We ran HSE06 hybrid DFT on interstitial hydrogen close to the interface between Al2O3 and In0.5Ga0.5As(110) (8.0 Å into the In0.5Ga0.5As from interface 2, the lower (110) face of In0.5Ga0.5As against Al2O3, bonded to 1 As at charge +1, bonded to 1 Ga at charge -1) (remark: one site in one model; this method missed its lab check) and found that its effective correlation energy U for defect charge q = 0 is -0.74 eV.